Relaxed structures from a DFT study of I on As's site in InAl3As4 (P-43m)

They can include metastable forms and reference structures, such as a clean host or a free molecule. Learned potentials proposed many of the starting structures, and made any amorphous part.

A periodic cell (Al18As23IIn6), relaxed in HSE06:
48
Lattice="-5.7807 -5.7807 5.7807 -5.7807 5.7807 5.7807 -5.7807 0 -11.5614" pbc="T T T"
As -7.276 -1.497 -9.907
As -7.29 1.484 -7.235
Al -8.503 -2.71 -5.961
In -5.72 0.032 -5.751
Al -8.655 2.893 -5.745
I -10.186 -4.374 -4.401
As -7.266 -1.484 -4.263
As -10.064 1.506 -4.285
Al -8.669 0.04 -2.905
Al -11.531 2.891 -2.88
Al -5.747 2.872 -2.873
Al -2.789 0.011 -2.805
Al -11.746 -2.704 -2.71
As -7.276 -4.247 -1.491
As -15.696 -1.49 -1.478
As -10.025 -1.48 -1.493
As -4.263 -1.506 -1.521
As -13.023 1.485 -1.51
As -7.272 1.502 -1.509
As -10.042 4.253 -1.469
Al -8.683 -2.902 0.03
In -11.521 0.029 0.04
In -5.753 -0.008 -0.022
Al -8.629 2.876 0.02
As -10.015 -4.29 1.549
As -13.016 -1.515 1.511
As -7.284 -1.483 1.47
As -10.011 1.503 1.539
As -4.291 1.521 1.491
As -7.273 4.272 1.509
Al -5.782 -2.857 2.853
Al -8.631 -0.025 2.926
Al -2.902 0.044 2.872
Al -11.536 2.889 2.889
Al -5.741 2.946 2.938
Al -14.305 -0.124 3.034
As -4.285 -1.462 4.236
As -7.246 -4.125 4.309
As -10.076 -1.483 4.286
As -7.27 1.515 4.279
In -6.552 4.998 5.019
Al -8.697 -2.859 5.787
In -11.559 0.001 5.809
In -5.788 -0.004 5.766
Al -8.614 2.953 5.797
As -7.316 -1.454 7.28
As -10.056 1.535 7.268
Al -8.695 0.042 8.663

A periodic cell (Al18As23IIn6, charge +2), relaxed in DD-RSH-CAM:
48
Lattice="-5.7807 -5.7807 5.7807 -5.7807 5.7807 5.7807 -5.7807 0 -11.5614" pbc="T T T"
As -7.325 -1.535 -10.007
As -7.317 1.473 -7.252
Al -8.452 -2.678 -5.998
In -5.748 0.024 -5.754
Al -8.685 2.881 -5.755
I -10.075 -4.286 -4.301
As -10.052 1.497 -4.279
As -7.259 -1.494 -4.249
Al -8.663 0.026 -2.895
Al -2.903 -0.008 -2.904
Al -11.529 2.88 -2.911
Al -5.763 2.875 -2.872
Al -11.777 -2.676 -2.684
As -7.261 -4.246 -1.489
As -15.785 -1.535 -1.547
As -10.017 -1.499 -1.498
As -4.269 -1.504 -1.506
As -13.016 1.471 -1.534
As -7.284 1.507 -1.506
As -10.075 4.245 -1.465
Al -8.67 -2.902 0.029
In -11.503 0.022 0.023
In -5.797 -0.02 -0.019
Al -8.646 2.873 0.022
As -10.048 -4.269 1.52
As -13.014 -1.532 1.47
As -7.29 -1.503 1.504
As -10.019 1.501 1.524
As -4.306 1.5 1.477
As -7.283 4.282 1.51
Al -5.781 -2.89 2.855
Al -8.652 -0.007 2.906
Al -2.927 0.039 2.859
Al -11.518 2.877 2.884
Al -5.785 2.877 2.868
Al -14.234 -0.206 3.096
As -7.327 -4.223 4.239
As -4.308 -1.47 4.241
As -10.053 -1.5 4.27
As -7.284 1.52 4.274
In -6.036 5.535 5.526
Al -8.716 -2.892 5.786
In -11.553 -0.018 5.786
In -5.783 0.034 5.775
Al -8.689 2.877 5.774
As -7.322 -1.467 7.249
As -10.073 1.512 7.272
Al -8.694 0.039 8.642

A periodic cell (Al18As23IIn6, charge +1, net moment 1 μB), relaxed in DD-RSH-CAM:
48
Lattice="-5.7807 -5.7807 5.7807 -5.7807 5.7807 5.7807 -5.7807 0 -11.5614" pbc="T T T"
As -7.302 1.48 -7.282
Al -8.509 -2.698 -5.973
In -5.749 0.028 -5.764
Al -8.688 2.863 -5.781
I -10.044 -4.268 -4.277
As -7.265 -1.491 -4.27
As -10.05 1.492 -4.277
Al -8.659 0.007 -2.89
Al -2.89 -0.003 -2.918
Al -11.554 2.865 -2.917
Al -11.742 -2.701 -2.744
As -7.28 -4.204 -1.512
As -10.037 -1.494 -1.5
As -4.255 -1.501 -1.523
As -13.046 1.478 -1.526
As -7.289 1.507 -1.515
As -10.126 4.22 -1.47
Al -8.672 -2.888 0.024
In -11.517 0.031 0.022
In -5.795 -0.027 -0.039
Al -8.661 2.894 -0.004
As -13.016 -1.557 1.416
As -10.042 -4.27 1.518
As -7.29 -1.492 1.504
As -1.534 -1.527 1.527
As -10.018 1.5 1.525
As -4.301 1.503 1.462
As -7.283 4.277 1.507
Al -5.777 -2.884 2.847
Al -2.913 0.043 2.84
Al -11.565 -2.883 2.893
Al -8.661 -0.007 2.905
Al -11.523 2.889 2.875
Al -5.787 2.875 2.861
Al -13.855 -0.591 3.47
As -7.313 -4.226 4.238
As -4.3 -1.455 4.223
As -10.048 -1.504 4.266
As -7.286 1.518 4.27
In -5.978 5.594 5.566
In -11.584 -0.015 5.749
Al -8.701 -2.885 5.777
In -5.781 0.032 5.769
Al -8.692 2.875 5.769
As -7.327 -1.454 7.252
As -10.084 1.508 7.26
Al -8.708 0.048 8.642
As -10.019 -1.533 10.014

A periodic cell (Al18As23IIn6), relaxed in DD-RSH-CAM with forces of up to 0.12 eV/Å left:
48
Lattice="-5.7807 -5.7807 5.7807 -5.7807 5.7807 5.7807 -5.7807 0 -11.5614" pbc="T T T"
As -7.274 -1.496 -9.904
As -7.292 1.485 -7.236
Al -8.508 -2.716 -5.957
In -5.722 0.031 -5.751
Al -8.655 2.892 -5.743
I -10.2 -4.387 -4.414
As -7.268 -1.488 -4.261
As -10.064 1.504 -4.286
Al -8.668 0.04 -2.905
Al -11.527 2.889 -2.879
Al -5.748 2.872 -2.874
Al -2.79 0.017 -2.806
Al -11.742 -2.709 -2.716
As -7.278 -4.247 -1.494
As -15.695 -1.488 -1.475
As -10.024 -1.482 -1.497
As -4.256 -1.507 -1.523
As -13.024 1.486 -1.511
As -7.273 1.502 -1.508
As -10.04 4.253 -1.469
Al -8.683 -2.902 0.029
In -11.521 0.029 0.037
In -5.753 -0.01 -0.023
Al -8.629 2.876 0.022
As -10.017 -4.288 1.548
As -13.017 -1.514 1.511
As -7.286 -1.484 1.472
As -10.01 1.502 1.54
As -4.291 1.519 1.489
As -7.274 4.271 1.516
Al -5.779 -2.856 2.852
Al -8.629 -0.023 2.929
Al -2.903 0.045 2.872
Al -11.534 2.888 2.889
Al -5.735 2.946 2.937
Al -14.311 -0.119 3.028
As -4.284 -1.463 4.235
As -7.243 -4.123 4.312
As -10.075 -1.484 4.285
As -7.269 1.523 4.28
In -6.541 5.01 5.032
Al -8.697 -2.857 5.789
In -11.561 0 5.809
In -5.789 -0.004 5.764
Al -8.616 2.953 5.802
As -7.317 -1.455 7.281
As -10.058 1.533 7.268
Al -8.696 0.043 8.662

A periodic cell (Al18As23IIn6, charge +1, net moment 1 μB), relaxed in HSE06:
48
Lattice="-5.7807 -5.7807 5.7807 -5.7807 5.7807 5.7807 -5.7807 0 -11.5614" pbc="T T T"
As -7.326 1.419 -7.252
Al -8.478 -2.707 -5.975
In -11.55 0.036 -5.788
In -5.748 -0.005 -5.769
Al -8.658 2.875 -5.79
I -10.065 -4.273 -4.285
As -7.265 -1.49 -4.253
As -10.053 1.516 -4.282
Al -8.674 0.028 -2.898
Al -2.899 -0.005 -2.917
Al -11.539 2.891 -2.907
Al -5.765 2.881 -2.88
Al -12.167 -2.289 -2.307
As -7.26 -4.256 -1.489
As -9.995 -1.507 -1.51
As -4.269 -1.497 -1.512
As -13.009 1.486 -1.526
As -7.283 1.507 -1.51
As -10.056 4.254 -1.487
Al -8.668 -2.897 0.023
In -11.505 -0.003 0.004
In -5.791 -0.013 -0.021
Al -8.649 2.879 0.014
As -10.056 -4.274 1.504
As -13.019 -1.534 1.474
As -7.29 -1.495 1.501
As -1.529 -1.526 1.521
As -10.041 1.52 1.511
As -4.301 1.496 1.478
As -7.274 4.286 1.495
Al -5.789 -2.888 2.851
Al -8.667 0.01 2.885
Al -2.927 0.006 2.857
Al -11.531 2.886 2.887
Al -5.792 2.875 2.867
Al -14.258 -0.171 3.041
As -7.315 -4.243 4.239
As -4.316 -1.485 4.247
As -10.052 -1.496 4.258
As -7.286 1.508 4.27
In -5.983 5.555 5.538
Al -8.716 -2.901 5.765
In -11.537 -0.006 5.784
Al -8.689 2.875 5.766
As -7.339 -1.453 7.193
As -10.068 1.516 7.28
Al -8.662 0.02 8.643
As -10.007 -1.54 10.002

A periodic cell (Al18As23IIn6, charge +1, net moment 1 μB), relaxed in DD-RSH-CAM:
48
Lattice="-5.7807 -5.7807 5.7807 -5.7807 5.7807 5.7807 -5.7807 0 -11.5614" pbc="T T T"
As -7.329 1.421 -7.253
Al -8.479 -2.709 -5.974
In -11.549 0.035 -5.788
In -5.748 -0.006 -5.768
Al -8.66 2.874 -5.788
I -10.069 -4.267 -4.281
As -7.269 -1.492 -4.252
As -10.053 1.517 -4.278
Al -8.674 0.028 -2.899
Al -2.897 -0.004 -2.914
Al -11.541 2.891 -2.905
Al -5.766 2.881 -2.88
Al -12.157 -2.299 -2.317
As -7.264 -4.255 -1.492
As -9.992 -1.511 -1.514
As -4.266 -1.5 -1.515
As -13.011 1.485 -1.527
As -7.285 1.509 -1.512
As -10.055 4.253 -1.49
Al -8.668 -2.899 0.023
In -11.503 -0.004 0.003
In -5.791 -0.013 -0.021
Al -8.649 2.879 0.014
As -10.054 -4.273 1.507
As -13.022 -1.535 1.473
As -7.293 -1.497 1.502
As -1.529 -1.526 1.524
As -10.04 1.522 1.513
As -4.299 1.499 1.482
As -7.277 4.285 1.497
Al -5.79 -2.888 2.851
Al -8.667 0.011 2.885
Al -2.927 0.004 2.858
Al -11.532 2.886 2.887
Al -5.792 2.878 2.869
Al -14.261 -0.169 3.037
As -7.314 -4.24 4.239
As -4.315 -1.487 4.245
As -10.051 -1.497 4.255
As -7.288 1.511 4.269
In -5.975 5.561 5.544
Al -8.717 -2.902 5.764
In -11.538 -0.005 5.783
Al -8.687 2.878 5.766
As -7.342 -1.456 7.195
As -10.066 1.52 7.281
Al -8.663 0.021 8.641
As -10.002 -1.541 10.002

A periodic cell (Al18As23IIn6, charge +1, atomic moments summing to 0.3 μB), relaxed in r2SCAN:
48
Lattice="-5.7807 -5.7807 5.7807 -5.7807 5.7807 5.7807 -5.7807 0 -11.5614" pbc="T T T"
As -7.329 1.419 -7.256
Al -8.479 -2.71 -5.973
In -5.746 -0.001 -5.771
Al -8.654 2.88 -5.791
I -10.07 -4.285 -4.291
As -7.267 -1.486 -4.257
As -10.045 1.518 -4.284
Al -8.673 0.028 -2.898
Al -2.901 -0.007 -2.918
Al -11.531 2.888 -2.911
Al -5.764 2.879 -2.881
Al -12.174 -2.281 -2.297
As -7.258 -4.258 -1.491
As -9.994 -1.509 -1.515
As -4.267 -1.505 -1.517
As -13.009 1.494 -1.532
As -7.278 1.504 -1.51
As -10.055 4.253 -1.488
Al -8.667 -2.898 0.017
In -11.506 -0.001 0
In -5.789 -0.019 -0.021
Al -8.65 2.873 0.011
As -10.052 -4.272 1.504
As -13.016 -1.531 1.477
As -7.291 -1.502 1.5
As -10.039 1.518 1.514
As -4.299 1.499 1.477
As -7.281 4.282 1.494
Al -5.784 -2.886 2.854
Al -8.664 0.006 2.885
Al -2.925 0.006 2.851
Al -11.534 2.886 2.881
Al -5.794 2.875 2.864
Al -14.258 -0.172 3.042
As -7.316 -4.242 4.234
As -4.308 -1.483 4.246
As -10.05 -1.5 4.256
As -7.289 1.51 4.267
In -5.99 5.548 5.531
Al -8.713 -2.901 5.763
In -11.536 -0.012 5.785
In -5.772 0.033 5.769
Al -8.69 2.872 5.767
As -7.339 -1.459 7.195
As -10.066 1.515 7.284
As -7.308 4.248 7.305
Al -8.658 0.017 8.644
As -10.007 -1.542 10
